Simulation summary

SevenNet-0+D3(BJ) (machine-learned potential) predicts that cubic calcium fluoride (-1% equibiaxial strain in (001)) has a lowest zone-centre optic mode frequency (negative when imaginary) of 227.8 cm⁻¹. DFT-PBEsol predicts that MgZn2O3 [P3m1] (+0.75% biaxial strain in the (10-10) plane) has an average electron effective mass of 0.22 m_0. DFT (LDA) predicts that rhombohedral ScAlN2 [R-3m] has a mean atomic volume of 9.5 Å^3/atom. HSE06@PBE gives orthorhombic GeSiO4 [Cmmm] ([100] axis strained uniaxially by -1%) a computed direct gap E_g,dir of 4.682 eV.